HSE12 predicts that KO3 (P21) has a theoretical VBM–CBM gap of 0.0 eV.

DFT (LDA) gives Tl2ZnF4 (I4/mmm) a theoretical VBM–CBM gap of 3.3 eV.

DFT-r2SCAN predicts that Pb3O4 (Pbam, no. 55) (-1.5% (100) biaxial strain) has an E_strain of 3.923 meV atom⁻¹ and an average in-plane stress (tensile positive) of -2.542 GPa.

CAM-B3LYP+SOC gives Pb2CdSe2Te (P-3m1, no. 164) an average volume per atom of 29 Å³/atom.

DFT-HSE06 gives ZrCu2Zn (Fm-3m, no. 225) an enthalpy of formation of -0.2 eV atom⁻¹.

DFT-PBEsol predicts that Ba2H3Br (P-3m1, no. 164) (shear strain of +3% between the [11-20] and [1-100] directions) has an E_strain of 1.306 meV atom⁻¹ and a shear stress of 0.672 GPa.

DFT-PBEsol gives Ag3BiSe4 (P-43m, no. 215) a D(E) averaged from about 0.2 eV below to about 0.2 eV above EF of 0.601 states/eV per atom, a polycrystalline shear modulus in the Voigt-Reuss-Hill approximation of 8.59 GPa, a VRH Young's modulus of 24.50 GPa, an elastic constant C11 of 61.02 GPa, an elastic constant C12 of 51.47 GPa and an elastic constant C44 of 12.73 GPa.

DFT-HSE06 gives ScGaN2 (R-3m, no. 166) (P = 7.5 GPa) a theoretical min. direct gap of 4.252 eV.

DFT-PBEsol predicts that GeSi2C3 (Cm, no. 8) (+2% (001) biaxial strain) has an average volume per atom of 12 Å³/atom.

r2SCAN+SOC gives TiAu4 (I4/m, no. 87) a D(E) averaged from about 0.2 eV below to about 0.2 eV above EF of 0.625 states/eV per atom.

mTASK gives MgOF (C2/m, no. 12) a theoretical VBM–CBM gap of 5.9 eV.

GW (G0W0 from HSE06) gives MgSO4 (Cmcm, no. 63) a theoretical VBM–CBM gap of 9.7 eV.

DFT-r2SCAN gives CdSiN2 (I-42d, no. 122) an average volume per atom of 12 Å³/atom.

DFT-PBEsol predicts that NaLiIn2O4 (I-4, no. 82) has an enthalpy of formation of -1.6 eV atom⁻¹.

DFT-r2SCAN gives Pd3Si2 (R-3m, no. 166) (+2.4% (0001) biaxial strain) a wavenumber of the lowest-lying optical phonon at the Brillouin zone centre (negative if imaginary) of 59.96 cm⁻¹.

DFT-HSE06 gives PtPdNi2Si2 (P4mm, no. 99) (-0.8% uniaxial deformation along [001]) a theoretical VBM–CBM gap of 0.0 eV.